Calculated properties

- Cu2O(100) with 5.6 bridging OH per nm² (a model of copper's native oxide), reaction O-H* + Ru(tmm)(CO)3 → O-Ru(CO)3(tmm·H)* (Ru(tmm)(CO)3 = tricarbonyl(trimethylenemethane)ruthenium) at a full inhibitor layer of bis(dimethylamino)dimethylsilane (bound by SiMe2(NMe2)2 + H* → SiC4H12N* + C2H7N; 1.4 per nm²), 1.43 nm² cell, gas at 10 Pa: transition-state theory on rev-vdW-DF2//r2SCAN+rVV10 (remark: not checked against measurements; the product can fall back, so it assumes a further step that takes 1 s; with estimated vibrations) log10 of the net rate per site in s⁻¹, ignoring competing reactions (150 °C) -19.9, log10 of the net rate per site in s⁻¹, ignoring competing reactions (250 °C) -18.7, log10 of the net rate per site in s⁻¹, ignoring competing reactions (350 °C) -17.9
- pristine W(110), reaction MoOCl4 → MoOCl3* + Cl* at a full inhibitor layer of pyridine (bound by pyridine → C5H4N* + ½ H2; 4.7 per nm²), at a gas pressure of 10 Pa, in a 1.48 nm² simulation cell: transition-state theory on r2SCAN+rVV10 (remark: not checked against measurements; each molecule is taken to wait as the bound ion; the adsorbed precursor is ionized, so this holds only at about one per cell; the inhibitors move aside, over an unknown barrier; the product can fall back, so it assumes a further step that takes 1 s; with estimated vibrations) log10 of the net rate per site in s⁻¹, ignoring competing reactions (250 °C) -11.2, log10 of the net rate per site in s⁻¹, ignoring competing reactions (400 °C) -9.0, log10 of the net rate per site in s⁻¹, ignoring competing reactions (550 °C) -7.6
- amorphous Ta2O5 surface bearing 4.7 OH groups per nm², reaction RuCpEt(CO)2 → Ru(C5H5)Et(CO)* + CO (RuCpEt(CO)2 = dicarbonyl(cyclopentadienyl)(ethyl)ruthenium), at a gas pressure of 10 Pa, in a 1.27 nm² simulation cell: transition-state theory on HSE06-D3(BJ)//r2SCAN+rVV10 (remark: r2SCAN+rVV10 missed its lab check on sticking probabilities; one patch of a glass that a learned potential made; the saddle may be that of another motion; the slab has a lower form; with estimated vibrations) log10 of the net rate per site in s⁻¹, ignoring competing reactions (150 °C) -12.9, log10 of the net rate per site in s⁻¹, ignoring competing reactions (250 °C) -10.3, log10 of the net rate per site in s⁻¹, ignoring competing reactions (350 °C) -8.9, log10 of the net rate per site in s⁻¹, ignoring competing reactions (450 °C) -7.9
- amorphous HfO2 surface bearing 6.7 OH groups per nm², reaction [C4H10O3P]H* + Hf(MeCp)2Me(OMe) → [C4H10O3P]Hf(MeCp)2(OMe)* + CH4 (Hf(MeCp)2Me(OMe) = methoxo(methyl)bis(methylcyclopentadienyl)hafnium) at a full inhibitor layer of butylphosphonic acid (bound by BuPO3H2 + OH* → PC4H10O3* + H2O; 3.3 per nm²), at a gas pressure of 10 Pa, in a 1.19 nm² simulation cell: transition-state theory on HSE06-D3(BJ)//r2SCAN+rVV10 (remark: not checked against measurements; one patch of a glass that a learned potential made; other bonds change too; with estimated vibrations) log10 of the net rate per site in s⁻¹, ignoring competing reactions (150 °C) -4.0, log10 of the net rate per site in s⁻¹, ignoring competing reactions (250 °C) -3.8, log10 of the net rate per site in s⁻¹, ignoring competing reactions (350 °C) -3.6